First-principles data

Crystal; Case; Functional; Remark; Result
bare a-Al2O3; "surface Al atom (bonded to 3 O, and to Cl of the adsorbate; 0.2 Å below the adsorbate-free surface's top heavy atom) beside reacted ZrCl4 (split into Cl3Zr (on Al and O) and Cl (on Al)), coverage 0.90 per nm²"; r2SCAN ΔSCF on r2SCAN+rVV10 geometries; "its lab check passed, but had no case like this; one small patch, and a learned potential made the glass; other products may be lower"; "core-level Al 2p3/2 binding-energy shift (relative to the substrate's own line) 0.50 eV; initial-state part of the Al 2p3/2 shift (relative to the substrate's own line) 0.38 eV; final-state (screening) part of the Al 2p3/2 shift (relative to the substrate's own line) 0.12 eV"
AlN(0001), with three F for every four top Al atoms; "surface Al atom (bonded to F and 3 N; 1.7 Å below the adsorbate-free surface's top heavy atom; one of 3 alike) beside intact adsorbed pyridine, coverage 1.00 per nm²"; r2SCAN ΔSCF on r2SCAN+rVV10 geometries; "its lab check passed, but had no case like this; the slab has an unscreened polarization field; the slab's own field lowers the top's lines by roughly 0.55 eV against the substrate's; a bond of the surface opens"; "core-level Al 2p3/2 binding-energy shift (relative to the substrate's own line) -0.29 eV; initial-state part of the Al 2p3/2 shift (relative to the substrate's own line) -0.68 eV"